Simulation summary

Q: What does HSE12 give for an IrCo(10-11) slab [No. 166] (6.8 Å thin film)?
A: The calculated band gap is 0.0 eV.

Task: estimate the HSE06 hybrid DFT result for a CaRuCoSi2(100) slab [No. 119] (6.0 Å thin film).
Answer: calculated band gap 0.0 eV

Q: What does optB88-vdW give for dibarium silicide (Ba2Si) [No. 62]?
A: The calculated band gap is 0.0 eV.

Q: What does HSE06 hybrid DFT give for Ge3Si5 [I-42m]?
A: The calculated band gap is 1.1 eV.

Q: What does HSE06 hybrid DFT give for the (010) surface of Pt2AuZn6 [C2/m] (7.6 Å film)?
A: The calculated band gap is 0.0 eV.

Q: What does HSE06 hybrid DFT give for a Mg2ScZn(110) slab [No. 99] (8.9 Å thin film)?
A: The calculated band gap is 0.0 eV.

Task: estimate the HSE06 hybrid DFT result for a (100) film of SrPd2Sb2 (about 14 Å thick, with Ni for the outermost Pd).
Answer: calculated band gap 0.0 eV

Task: estimate the r2SCAN meta-GGA result for Cd2Zn3Se2Te3 [No. 8].
Answer: calculated band gap 1.3 eV

Task: estimate the DFT-LDA result for a BiAlO3(001) slab [No. 54] (9.8 Å thin film).
Answer: calculated band gap 1.8 eV

Task: estimate the DFT (PBEsol) result for InAu2SnBi [No. 12].
Answer: calculated band gap 0.0 eV

Task: estimate the DFT (PBEsol) result for the (110) surface of Ti2GeO6 [C2/c] (7.7 Å film).
Answer: calculated band gap 3.6 eV

Q: What does HSE06 hybrid DFT give for a Fe2Co(11-20) slab [No. 187] (6.1 Å thin film)?
A: The calculated band gap is 0.0 eV.

Task: estimate the HISS result for a Sb3Te2Se2(001) slab [No. 12] (14.3 Å thin film).
Answer: calculated band gap 0.0 eV

Task: estimate the HSE06 hybrid DFT result for CN [No. 58].
Answer: calculated band gap 5.4 eV

Q: What does HSE06 hybrid DFT give for the (11-20) surface of CsICl6 [R-3m] (5.0 Å film)?
A: The calculated band gap is 3.0 eV.

Q: What does HISS give for a Ti3In2(10-11) slab [No. 166] (7.8 Å thin film)?
A: The calculated band gap is 0.0 eV.

Task: estimate the HSE06 hybrid DFT result for AuSn [Pnma].
Answer: calculated band gap 0.0 eV
When AuSn (B8_1, P63/mmc) is measured, the band gap is 0 eV (a metal, no gap).

Q: What does M05 give for InAl3P3Sb [No. 8]?
A: The calculated band gap is 1.9 eV.

Q: What does HSE06 hybrid DFT give for SrLa4Se5 [No. 139]?
A: The calculated band gap is 0.0 eV.

Q: What does sX-LDA give for a (100) film of Cd3Zn2S5 (about 8 Å thick ({110} on the underlying cubic axes))?
A: The calculated band gap is 2.7 eV.

Task: estimate the HSE06 hybrid DFT result for the (10-11) surface of Ta2MoN3 [P-62m] (9.7 Å film).
Answer: calculated band gap 0.0 eV

Q: What does vdW-DF-cx give for CaY2As2 [P4/mbm]?
A: The calculated band gap is 0.0 eV.

Task: estimate the mBEEF result for the (10-10) surface of LaNi2Ga [P63/mmc] (14.4 Å film).
Answer: calculated band gap 0.0 eV

Q: What does HSE06 hybrid DFT give for a Sc4AgZn5(110) slab [No. 123] (4.6 Å thin film)?
A: The calculated band gap is 0.0 eV.